First-principles data

amorphous Al2O3 with 7.2 OH per nm², carrying the product of O-H* + Ru(acac)2(CO)2 → O-Ru(acac)(CO)2* + Hacac, H2 adsorbed, surface cell area 2.22 nm²; transition-state theory on optB88-vdW//r2SCAN+rVV10 (remark: not checked against measurements; one patch of a glass that a learned potential made; the slab has a lower form); k_B T² d ln k_des/dT for molecular desorption at 250 °C: 0.50 eV; lg(k_des/s⁻¹), molecular desorption, T = 150 °C: 9.5; lg(k_des/s⁻¹), molecular desorption, T = 250 °C: 10.6; lg(k_des/s⁻¹), molecular desorption, T = 350 °C: 11.4; lg(k_des/s⁻¹), molecular desorption, T = 450 °C: 11.9
TiN(111) with θ(O) = 1 at the next N sites and θ(H) = 1/3 on top of the O, bis(ethylbenzene)molybdenum adsorbed, surface cell area 1.62 nm²; transition-state theory on optB88-vdW//r2SCAN+rVV10 (remark: not checked against measurements); k_B T² d ln k_des/dT for molecular desorption at 250 °C: 1.38 eV; lg(k_des/s⁻¹), molecular desorption, T = 150 °C: 2.0; lg(k_des/s⁻¹), molecular desorption, T = 250 °C: 5.2; lg(k_des/s⁻¹), molecular desorption, T = 350 °C: 7.3; lg(k_des/s⁻¹), molecular desorption, T = 450 °C: 8.8
a-SiO2 with a surface OH coverage of 4.1 per nm², bis(ethylcyclopentadienyl)ruthenium adsorbed on a full inhibitor layer of (dimethylamino)dimethyl(octyl)silane (bound by SiMe2(nOct)(NMe2) + H* → SiC10H23* + C2H7N; 2.8 per nm²), surface cell area 1.45 nm²; transition-state theory on HSE06-D3(BJ)//r2SCAN+rVV10 (remark: not checked against measurements; one patch of a glass that a learned potential made; the slab has a lower form; with estimated vibrations); k_B T² d ln k_des/dT for molecular desorption at 250 °C: 0.97 eV; lg(k_des/s⁻¹), molecular desorption, T = 150 °C: 6.7; lg(k_des/s⁻¹), molecular desorption, T = 250 °C: 8.9; lg(k_des/s⁻¹), molecular desorption, T = 350 °C: 10.4
native oxide of Co metal (wurtzite CoO(0001) model, 5.7 bridging OH groups per nm²), MoO2Cl2 adsorbed on a full inhibitor layer of 3-hexyne (bound by hexyne + H* → C6H11*; 2.8 per nm²), less one molecule per cell,, surface cell area 1.40 nm²; transition-state theory on optB88-vdW//r2SCAN+rVV10 (remark: not checked against measurements; this method nearly closes the oxide's gap; with estimated vibrations); k_B T² d ln k_des/dT for molecular desorption at 400 °C: 2.12 eV; lg(k_des/s⁻¹), molecular desorption, T = 250 °C: -2.7; lg(k_des/s⁻¹), molecular desorption, T = 400 °C: 1.8; lg(k_des/s⁻¹), molecular desorption, T = 550 °C: 4.7